DFT results

## MgSnP2 (I-42d), gap: HSE06, wavelength: 589, thickness: 500
r²SCAN with independent particles and HSE06's gap, where absorption reaches 1 per μm results
photon energy at which absorption reaches 1 per μm: 2.35 eV

## triclinic MoBr2Cl3 (P-1)
r²SCAN+U+rVV10 with independent particles and r²SCAN+U+rVV10's gap, where absorption reaches 1 per μm results
remark: by direct transitions alone, 0.12 eV above the indirect gap
photon energy at which absorption reaches 1 per μm: 0.58 eV

## monoclinic Cu2MgGeTe3S (Cm)
r²SCAN with independent particles and HSE06's gap, where absorption reaches 1 per μm results
remark: by direct transitions alone, 0.18 eV above the indirect gap
photon energy at which absorption reaches 1 per μm: 1.22 eV

## Na2Ti3O7 (P21/m), gap: own, wavelength: 546, thickness: 500
r²SCAN with independent particles and r²SCANh's gap, where absorption reaches 1 per μm results
photon energy at which absorption reaches 1 per μm: 4.54 eV